Calculated properties

At the r2SCAN level, the (111) surface of Bi3Ru3O11 (Pn-3) shows a vacuum work function of 5.2 eV.